Calculated properties

When the reaction H2* → 2 H* on Mo(110) precovered with 2.3 PhEt per nm² (1.75 nm² cell, PhEt: ethylbenzene) is calculated with RPBE//rev-vdW-DF2, the reverse activation barrier from the separately adsorbed products is 0.82 eV and the apparent activation energy relative to the gas-phase reactant is -0.18 eV.
When the reaction H2* → 2 H* on Ru(0001) precovered with 1.9 dmbd per nm² (1.59 nm² cell, dmbd: 2,3-dimethylbutadiene) is calculated with RPBE//rev-vdW-DF2, the reverse activation barrier from the separately adsorbed products is 0.71 eV and the apparent activation energy relative to the gas-phase reactant is -0.14 eV.